Task: estimate the r²SCAN result for the N_Ga defect in wurtzite GaN (charge +2, Cs symmetry, atom: the defect's N, with 3 N as neighbours).
Answer: ωE (stiffest axis, all other atoms clamped) 968 1/cm, middle principal Einstein frequency of the atom with the rest of the lattice held fixed 796 1/cm and ν̃_E (softest axis, all other atoms fixed) 522 1/cm

Task: estimate the HSE06 at r²SCAN's lattice result for the N_i defect in β-Si3N4 (charge -3, C3h symmetry, atom: the defect's N, with 3 Si as neighbours).
Answer: ωE (stiffest axis, all other atoms clamped) 903 1/cm

Q: What does r²SCAN give for the Va_O-N_O associate in beta-Ga2O3 (charge -1, at a 4-fold site of O and a 3-fold site of O, C1 symmetry, atom: the defect's N, with 4 Ga as neighbours)?
A: The ωE (stiffest axis, all other atoms clamped) is 796 1/cm, the middle principal Einstein frequency of the atom with the rest of the lattice held fixed is 587 1/cm and the ν̃_E (softest axis, all other atoms fixed) is 568 1/cm.

Q: What does r²SCAN give for N on O's site in InGaZnO4 [P2/m] (Ga and Zn ordered in rows, charge +4, C1 symmetry, atom: the defect's N, with 2 O and 1 In as neighbours) (remark: further local modes may be missing)?
A: The ωE (stiffest axis, all other atoms clamped) is 910 1/cm, the middle principal Einstein frequency of the atom with the rest of the lattice held fixed is 741 1/cm and the ν̃_E (softest axis, all other atoms fixed) is 345 1/cm.

Q: What does r²SCAN give for the C_i defect in 4H-SiC (4H polytype, charge +2, Cs symmetry, atom: the defect's C, with 1 C and 2 Si as neighbours)?
A: The ωE (stiffest axis, all other atoms clamped) is 1265 1/cm, the middle principal Einstein frequency of the atom with the rest of the lattice held fixed is 651 1/cm and the ν̃_E (softest axis, all other atoms fixed) is 424 1/cm.

Task: estimate the RPBE at r²SCAN's lattice result for the N_O defect in HfSiO4 [I41/amd, no. 141] (charge 0, Cs symmetry, atom: the defect's N, with 1 Si and 2 Hf as neighbours).
Answer: ωE (stiffest axis, all other atoms clamped) 902 1/cm

Task: estimate the r²SCAN result for the Si_Hf-C_O associate in baddeleyite-type HfO2 (charge -2, at a 4-fold site of O, C1 symmetry, atom: the defect's C, with 1 Si, 3 Hf and 4 O as neighbours).
Answer: ωE (stiffest axis, all other atoms clamped) 783 1/cm, middle principal Einstein frequency of the atom with the rest of the lattice held fixed 585 1/cm and ν̃_E (softest axis, all other atoms fixed) 527 1/cm

Task: estimate the r²SCAN result for the H_i-H_i associate in zinc-blende BAs (charge 0, C3v symmetry, atom: the defect's H nearest to B, with 1 B as neighbours) (remark: the cell may be too small).
Answer: ωE (stiffest axis, all other atoms clamped) 2531 1/cm, middle principal Einstein frequency of the atom with the rest of the lattice held fixed 1132 1/cm and ν̃_E (softest axis, all other atoms fixed) 1131 1/cm

Q: What does r²SCAN give for Hf on Al's site next to interstitial O in α-Al2O3 [R-3c] (charge +1, C1 symmetry, atom: the defect's O, with 1 O, 1 Al and 1 Hf as neighbours)?
A: The ωE (stiffest axis, all other atoms clamped) is 867 1/cm, the middle principal Einstein frequency of the atom with the rest of the lattice held fixed is 673 1/cm and the ν̃_E (softest axis, all other atoms fixed) is 414 1/cm.

Q: What does r²SCAN give for the O_i-S_O associate in low quartz (SiO2) (charge +1, C1 symmetry, atom: the defect's O, with 1 S and 1 Si as neighbours)?
A: The ωE (stiffest axis, all other atoms clamped) is 887 1/cm, the middle principal Einstein frequency of the atom with the rest of the lattice held fixed is 529 1/cm and the ν̃_E (softest axis, all other atoms fixed) is 234 1/cm.

Task: estimate the r²SCAN result for the Si_Y-Al_Y associate in cubic Y2O3 (charge -1, C1 symmetry, atom: the defect's Si, with 3 O as neighbours) (remark: the structure may be metastable in r2SCAN).
Answer: ωE (stiffest axis, all other atoms clamped) 468 1/cm, middle principal Einstein frequency of the atom with the rest of the lattice held fixed 401 1/cm and ν̃_E (softest axis, all other atoms fixed) 353 1/cm

Task: estimate the r²SCAN result for the H_i defect in cubic diamond (C) (charge 0, D3d symmetry, atom: the defect's H, with 2 C as neighbours).
Answer: ωE (stiffest axis, all other atoms clamped) 2654 1/cm, middle principal Einstein frequency of the atom with the rest of the lattice held fixed 1050 1/cm and ν̃_E (softest axis, all other atoms fixed) 1046 1/cm

Q: What does HSE06 at r²SCAN's lattice give for the Si_i-Sn_Si associate in diamond cubic Si [Fd-3m, no. 227] (charge +2, C2v symmetry, atom: the defect's Si, with 9 Si and 1 Sn as neighbours)?
A: The highest local vibrational mode (LVM) frequency with only this atom allowed to move (64-site supercell, single-k-point sampling) is 252 1/cm.

Task: estimate the r²SCAN result for the H_i-F_O associate in anatase TiO2 (charge +2, C1 but nearly Cs symmetry, atom: the defect's F, with 3 Ti and 2 O as neighbours) (remark: the defect's name may not fit its relaxed structure).
Answer: ωE (stiffest axis, all other atoms clamped) 449 1/cm, middle principal Einstein frequency of the atom with the rest of the lattice held fixed 283 1/cm and ν̃_E (softest axis, all other atoms fixed) 202 1/cm

Task: estimate the r²SCAN result for the Si_Al defect in 2H-AlN (charge +1, C3v symmetry, atom: the defect's Si, with 4 N as neighbours).
Answer: ωE (stiffest axis, all other atoms clamped) 554 1/cm, middle principal Einstein frequency of the atom with the rest of the lattice held fixed 554 1/cm and ν̃_E (softest axis, all other atoms fixed) 538 1/cm

Q: What does r²SCAN give for Ta on Zr's site next to interstitial H in monoclinic ZrO2 [P21/c] (charge 0, C1 symmetry, atom: the defect's H, with 1 Ta, 2 O and 1 Zr as neighbours)?
A: The ωE (stiffest axis, all other atoms clamped) is 1874 1/cm, the middle principal Einstein frequency of the atom with the rest of the lattice held fixed is 1231 1/cm and the ν̃_E (softest axis, all other atoms fixed) is 970 1/cm.

Task: estimate the PBEsol at r²SCAN's lattice result for N on O's site in wurtzite ZnO [P63mc] (charge 0, Cs but nearly C3v symmetry, atom: the defect's N, with 4 Zn as neighbours).
Answer: ωE (stiffest axis, all other atoms clamped) 540 1/cm

Task: estimate the r²SCAN result for the H_i-Va_Si associate in Si2N2O [Cmc21, no. 36] (charge -3, C1 symmetry, atom: the defect's H, with 1 O as neighbours).
Answer: ωE (stiffest axis, all other atoms clamped) 3041 1/cm, middle principal Einstein frequency of the atom with the rest of the lattice held fixed 985 1/cm and ν̃_E (softest axis, all other atoms fixed) 599 1/cm

Q: What does r²SCAN give for the N_O-Mg_Sc associate in C-type Sc2O3 (charge +2, C1 symmetry, atom: the defect's N, with 1 O, 1 Mg and 2 Sc as neighbours)?
A: The ωE (stiffest axis, all other atoms clamped) is 1039 1/cm, the middle principal Einstein frequency of the atom with the rest of the lattice held fixed is 317 1/cm and the ν̃_E (softest axis, all other atoms fixed) is 212 1/cm.

Task: estimate the r²SCAN result for P on Ge's site next to interstitial H in zinc-blende SiGe [F-43m] (an ordered alloy, charge 0, C3v symmetry, atom: the defect's P, with 3 Si as neighbours).
Answer: ωE (stiffest axis, all other atoms clamped) 324 1/cm, middle principal Einstein frequency of the atom with the rest of the lattice held fixed 324 1/cm and ν̃_E (softest axis, all other atoms fixed) 243 1/cm

Task: estimate the r²SCAN result for the N_O-Ge_In associate in bixbyite In2O3 (charge 0, C1 symmetry, atom: the defect's N, with 1 Ge, 3 In and 1 O as neighbours).
Answer: ωE (stiffest axis, all other atoms clamped) 663 1/cm, middle principal Einstein frequency of the atom with the rest of the lattice held fixed 531 1/cm and ν̃_E (softest axis, all other atoms fixed) 497 1/cm